Simulation summary

crystal, system, theory, remark, E_ads (negative if bound) [eV]
MoCp2Cl2 adsorbed on Mo(110) precovered with 5.7 CH3 per nm², 1.75 nm² cell, optB88-vdW//rev-vdW-DF2, the same calculation in rev-vdW-DF2 missed its lab check on clean surfaces; an adsorbed state may be short-lived, -1.19